Within MACE-MPA-0 (machine-learned potential), zirconium titanium iron hydride (ZrTiFe2H2) in Amm2 is found to have a volume of 10.4 Å^3/atom.